Calculated properties

[PET-OMat-S (machine-learned potential)] Sb3O7F [Cmmm], -1% biaxial strain in the (010) plane: strain energy per atom = 3.769 meV atom⁻¹, mean biaxial stress (tension positive) = -4.917 GPa
[DFT-PBEsol] MoWS₃Se, 2D sheet, ΔL/L_0 = +1.6% along the in-plane direction orthogonal to a shortest lattice vector, other dimensions clamped: strain energy per atom = 2.974 meV atom⁻¹, uniaxial stress (tension positive) = 2.128 N/m
[PET-MAD-S 1.6+D3(BJ) (machine-learned potential)] ordered WS₀.₅Se₁.₅ [P-6m2], uniaxially strained by -3% along [11-20]: strain energy per atom = 11.58 meV atom⁻¹, tension-positive uniaxial stress = -6.250 GPa
[DFT-PBE] AlIrRuTi [P4mm], uniaxially strained by -1.5% along [001]: strain energy per atom = 3.403 meV atom⁻¹, tension-positive uniaxial stress = -5.002 GPa
[MACE-MPA-0+D3(BJ) (machine-learned potential)] Al₃YN₄ [Cmmm], under biaxial strain of +1.5% in the (001) plane: strain energy per atom = 7.121 meV atom⁻¹, mean biaxial stress (tension positive) = 7.472 GPa
[PET-OMat-S (machine-learned potential)] NiFe₂ [P-3m1], +2% biaxial strain in (0001), no Poisson relaxation: strain energy per atom = 11.01 meV atom⁻¹, mean biaxial stress (tension positive) = 7.323 GPa
[PET-OMat-S (machine-learned potential)] Al₄Cu₃Ni [P4/mmm], +1.5% biaxial strain in (110), no Poisson relaxation: strain energy per atom = 4.992 meV atom⁻¹, mean biaxial stress (tension positive) = 3.981 GPa
[PET-OMat-S (machine-learned potential)] MoW₂Ta₂ [I4mm], under biaxial strain of +3% in the (001) plane: strain energy per atom = 35.01 meV atom⁻¹, mean biaxial stress (tension positive) = 10.90 GPa
[PET-OMAD-S (machine-learned potential)] ZnAgCa [C2/m], under biaxial strain of -0.75% in the (001) plane: strain energy per atom = 0.635 meV atom⁻¹, mean biaxial stress (tension positive) = -0.646 GPa
[DFT-PBEsol] 4H-RuBaO₃ [P6₃/mmc], under biaxial strain of +3% in the (0001) plane: strain energy per atom = 17.13 meV atom⁻¹, mean biaxial stress (tension positive) = 6.723 GPa
[PET-MAD-S 1.6+D3(BJ) (machine-learned potential)] ZrPtSe4 [P2/c], +0.5% biaxial strain in the (100) plane: strain energy per atom = 0.332 meV atom⁻¹, mean biaxial stress (tension positive) = 0.429 GPa
[DFT-PBEsol] Sb₂O₃ [Pccn], under biaxial strain of +4.5% in the (001) plane (remark: doubtful): strain energy per atom = 13.12 meV atom⁻¹
[PET-MAD-S 1.6+D3(BJ) (machine-learned potential)] ordered CdS₀.₅Te₀.₅ [R3m], [1-100] axis strained by +3%, remaining dimensions unchanged: strain energy per atom = 5.797 meV atom⁻¹, tension-positive uniaxial stress = 2.033 GPa
[PET-OMat-S (machine-learned potential)] In₂Sc₂YN₅ [R3m], +2.4% biaxial strain in (0001), no Poisson relaxation: strain energy per atom = 18.51 meV atom⁻¹, mean biaxial stress (tension positive) = 9.257 GPa
[DFT-PBEsol] ordered NbAs₀.₅P₀.₅ [Imm2], uniaxially strained by +0.75% along [001]: strain energy per atom = 0.478 meV atom⁻¹, tension-positive uniaxial stress = 1.380 GPa
[GFN1-xTB (tight binding)] ordered Sn₀.₂₅Si₀.₂₅Ge₀.₅ [P3m1], uniaxially strained by +2.4% along [11-20]: strain energy per atom = 3.291 meV atom⁻¹, tension-positive uniaxial stress = 1.560 GPa
[PET-OMAD-S (machine-learned potential)] VNbTaC₂ [R3m], [0001] axis strained by +2.25%, remaining dimensions unchanged: strain energy per atom = 7.236 meV atom⁻¹, tension-positive uniaxial stress = 8.377 GPa
[PET-OMat-S (machine-learned potential)] Nb₂HfCN₂ [P3m1], under biaxial strain of +1% in the (11-20) plane: strain energy per atom = 3.419 meV atom⁻¹, mean biaxial stress (tension positive) = 4.661 GPa
[WC] Cd₂Ba₃Sb₄ [C2/m], [010] axis strained by +2%, remaining dimensions unchanged: strain energy per atom = 2.726 meV atom⁻¹, tension-positive uniaxial stress = 1.250 GPa
[PET-OMat-S (machine-learned potential)] ordered Sn₀.₂Si₀.₈C [P3m1], under biaxial strain of -1.2% in the (0001) plane: strain energy per atom = 4.996 meV atom⁻¹, mean biaxial stress (tension positive) = -5.817 GPa
[PET-OMat-S (machine-learned potential)] tetragonal TiPbO₃ [P4mm], under biaxial strain of -1% in the (001) plane (remark: doubtful: it relaxed to a cell whose proportions differ from the given one's by over 8%): strain energy per atom = 1.463 meV atom⁻¹, mean biaxial stress (tension positive) = -1.675 GPa
[DFT-PBEsol] B3 ZnO, uniaxially strained by -1.5% along [111]: strain energy per atom = 1.449 meV atom⁻¹, tension-positive uniaxial stress = -2.476 GPa
[Stillinger-Weber (force field)] ordered Cd₀.₇₅Hg₀.₂₅Te [P3m1], under biaxial strain of -0.5% in the (0001) plane: strain energy per atom = 0.414 meV atom⁻¹, mean biaxial stress (tension positive) = -0.395 GPa
[DFT (LDA)] stannite Cu2ZnGeSe4 [I-42m], +1% biaxial strain in the (001) plane: strain energy per atom = 1.021 meV atom⁻¹, mean biaxial stress (tension positive) = 0.817 GPa